DFT results

Q: What does r2SCAN+rVV10 give for ClCs3O (Pnma)?
A: The Cs-projected mean phonon frequency is 62 cm^-1, the O-projected mean phonon frequency is 208 cm^-1 and the Cl-projected mean phonon frequency is 105 cm^-1.

Q: What does r2SCAN give for C3N6Y2 (R-3c)?
A: The Y-projected mean phonon frequency is 176 cm^-1, the C-projected mean phonon frequency is 863 cm^-1 and the N-projected mean phonon frequency is 574 cm^-1.

Task: estimate the r2SCAN result for CN4Sr4 (Pnma).
Answer: Sr-projected mean phonon frequency 131 cm^-1, C-projected mean phonon frequency 834 cm^-1 and N-projected mean phonon frequency 411 cm^-1

Q: What does r2SCAN give for MgCu2-type BaPd2?
A: The Ba-projected mean phonon frequency is 87 cm^-1 and the Pd-projected mean phonon frequency is 108 cm^-1.